{"formula": "HfTi2VSe8", "sg": "#10", "xc": "r2SCAN+D3(BJ)", "mean density of states in a window of roughly ±0.4 eV centred on E_F [states/eV per atom]": 0.331, "spin polarization P close to the Fermi level [%]": 58.44, "largest local spin magnetic moment μ_spin [μB]": 1.476}
{"formula": "Mg2Pb5S7", "sg": "#12", "case": "neutral S vacancy defect (site 3 of 4), pure-element reservoirs, 42-atom supercell", "xc": "HSE", "remark": "doubtful: it includes the strain energy of another functional's geometry", "defect formation enthalpy ΔH_f [eV]": 2.03}
{"formula": "ordered Cd0.875Zn0.125S0.625Se0.375", "sg": "#156", "case": "I dopant on a Se site (site 1 of 3), sublattice concentration 1/9", "xc": "r2SCAN+D4", "remark": "doubtful", "theoretical largest energy gap near the Fermi level [eV]": 0.960}
{"formula": "CaLa2ZrO6", "sg": "#148", "xc": "r²SCAN", "directionally averaged hole effective mass (harmonic mean) [m_0]": 2.010}
{"formula": "CuAl2O4 spinel", "case": "Fe dopant on a Cu site, sublattice concentration 1/4", "xc": "GGA-PBEsol", "remark": "doubtful", "mean density of states in a window of roughly ±0.4 eV centred on E_F [states/eV per atom]": 0.438, "spin polarization P close to the Fermi level [%]": -71.67, "total magnetization of the cell [μB]": 7}
{"formula": "La3As2S(010) slab", "sg": "#71", "case": "film 9.0 angstroms in thickness", "xc": "GGA-PBEsol", "surface energy per unit area [J m-2]": 0.67}
{"formula": "CaAgO2", "sg": "#12", "xc": "SevenNet-l3i5 (machine-learned potential)", "θ_D from the mean sound velocity [K]": 369.1}
{"formula": "Na2LiSc6Nb3N12", "sg": "Fmm2", "xc": "GGA-PBEsol", "K_0 [GPa]": 159}